DFT results

gaseous tris(tert-butoxo)bismuth (Bi(OtBu)3), C atom (bonded to 3 H and C; one of 9 alike), molecule in isolation by RPBE ΔSCF on r²SCAN+rVV10 geometries (remark: its lab check passed, but lacked some of these elements) => C 1s CEBE (vs. vacuum, calibrated to one measured line) 289.96 eV, XPS chemical shift of C 1s vs. C bonded to 4 H in CH$_4$(g) -0.88 eV